| Compound | Case | Method | Remark | avg. Bader charge of 2-fold cation-coordinated OH on the slab face with higher E$_{vac}$ [e] |
|---|---|---|---|---|
| free-standing GeO$_{2}$ in the rutile structure (P42/mnm, (101) slab, thickness = 6 cation layers) | 2×1 cell, with 5 HF taken up on each face per 46 Å² cell | r2SCAN+rVV10 | not checked against measurements; some molecules are loosely bound and turn easily; sensitive to the arrangement of H | -0.60 |